DFT-r2SCAN predicts that Gd3 O1 Zr1 (space group Pm-3m, #221) has an average volume per atom of 23.6 Å³/atom.
DFT-r2SCAN predicts that YB3 (space group Pmc21) has an average volume per atom of 11.0 Å³/atom.
DFT-r2SCAN predicts that Al1 Be1 Cu1 S7 Si2 (space group P3_1, #144) has an average volume per atom of 21.4 Å³/atom.
DFT-r2SCAN predicts that N1 V4 (space group P3_121, #152) has an average volume per atom of 11.7 Å³/atom.
r²SCAN+rVV10 gives Hf5CuSn3 (space group P63/mcm) an average volume per atom of 20.1 Å³/atom.
DFT-r2SCAN predicts that Bi2Mg4O9 (space group P-3c1) has an average volume per atom of 11.5 Å³/atom.
DFT-PBEsol predicts that Ca1 Cu2 O4 (space group I4_1/a, #88) has an average volume per atom of 10.8 Å³/atom.
r²SCAN+rVV10 predicts that Cu1 Sc6 Sn2 (space group P-62m, #189) has an average volume per atom of 22.2 Å³/atom.
DFT-r2SCAN gives Re1 W1 Zr1 (space group Imma, #74) an average volume per atom of 17.9 Å³/atom.
DFT-r2SCAN predicts that In5 O12 Zn1 Zr2 (space group R3, #146) has an average volume per atom of 12.7 Å³/atom.
DFT-r2SCAN gives Mg1 O4 Si1 V1 (space group Imma, #74) an average volume per atom of 9.7 Å³/atom.
DFT-r2SCAN predicts that Ca3 Hf3 Mg1 O12 Zr1 (space group P4_1, #76) has an average volume per atom of 12.5 Å³/atom.
DFT-PBEsol gives B3 Mo8 Zr18 (space group C2/m, #12) an average volume per atom of 18.7 Å³/atom.
DFT-r2SCAN predicts that Al3 Cu1 Ni1 (space group P2/m, #10) has an average volume per atom of 14.0 Å³/atom.
DFT-r2SCAN gives N2 Na1 Pa1 (space group R-3m, #166) an average volume per atom of 15.5 Å³/atom.
DFT-r2SCAN predicts that Zn2InSbO6 (space group R3) has an average volume per atom of 11.3 Å³/atom.